Simulation summary

crystal, symmetry, case, method, remark, result
NiSi (nickel monosilicide), Pnma, "isolated 3.06 nm thick (001) slab, 44-atomic-layer slab, Si-terminated on both sides, unrelaxed spacing of 0.59 Å to the subsurface Ni layer", DFT-r2SCAN, not checked against measurements, per-atom excess energy E_exc vs. bulk (0 K) 0.100 eV per atom; excess energy per unit nominal surface area at 0 K 2.05 J/m2
MoP (molybdenum phosphide), P-6m2, "isolated 3.02 nm thick (0001) slab, 19-atomic-layer slab with two P-terminated surfaces", DFT-r2SCAN, not checked against measurements, "E − E_bulk per atom (0 K, μ of excess atoms set to that of black P) 0.081 eV per atom; surface energy per nominal area at 0 K (excess atoms referenced to black phosphorus) 1.36 J/m2"